Computed values

crystal	symmetry	system	method	result
PaIr3B2	P6/mmm	-	r2SCAN	N(EF) 0.24 per eV per atom
Rb2CF6	I-42m	-	r2SCAN	ρ 3.08 g/cm³; E_compound − E_competing phases 42 meV atom⁻¹; cohesive energy 3.95 eV atom⁻¹
BaHfSe3	P6_3/mmc	-	PBE	ρ 6.36 g/cm³; cohesive energy 4.85 eV atom⁻¹; N(EF) 0.04 per eV per atom
TlCu2S2	I4/mmm	(001)-oriented surface	PBE	E_surf 0.12 J m⁻²
Li3YSb2	P-3m1	-	HSE06	calculated minimum direct band gap 1.36 eV
Zn incorporated into Al24Ga12N36	-	-	HSE06 multiphonon capture (equal parabolas, linear coupling) plus radiative capture	log10(cp) -5.25 cm³/s
BaRh	P63/mmc	-	r2SCAN	ρ 6.65 g/cm³; E_compound − E_competing phases 13 meV atom⁻¹; cohesive energy 3.94 eV atom⁻¹; N(EF) 0.60 per eV per atom
Cs2ThB6O12	R-3	(10-11)-oriented surface	r2SCAN+rVV10	E_surf 0.33 J m⁻²